First-principles data

We ran DFT-r2SCAN on SnHgCu2SeS3 [Cm, monoclinic] (remark: without LO-TO splitting) and found that its maximum zone-center phonon frequency (no LO-TO splitting) is 332 1/cm.

When WMnZnO6 [P42nm, tetragonal] is calculated with r²SCAN+U, the rms thermal displacement of Zn atoms parallel to c at 298 K is 0.063 Å, the root-mean-square displacement of zinc perpendicular to the c axis at 298 K is 0.084 Å, the rms thermal displacement of Mn atoms parallel to c at 298 K is 0.052 Å, the root-mean-square displacement of manganese perpendicular to the c axis at 298 K is 0.058 Å, the rms thermal displacement of W atoms parallel to c at 298 K is 0.051 Å and the root-mean-square displacement of tungsten perpendicular to the c axis at 298 K is 0.055 Å.

We ran r²SCAN+rVV10 on BiCa2Ba2AsO [I4mm, tetragonal] (at 600 kelvin) and found that its lattice thermal conductivity is 1.3 W/m·K, its isotopically pure lattice thermal conductivity is 1.3 W/m·K, its lattice thermal conductivity κL for 100 nm grains is 1.0 W/m·K, its thermal diffusivity due to phonons is 0.94 mm²/s, its CV is 1.42 MJ/(m³ K) and its heat-capacity-weighted relative anharmonic linewidth (% of phonon frequency) is 6.7.

We ran r²SCAN+U on GeVO4 [Cmmm, orthorhombic] (at 300 kelvin) and found that its frequency ω at which the normalized cumulative κL reaches 50% is 124 1/cm and its frequency ω at which the normalized cumulative κL reaches 90% is 317 1/cm.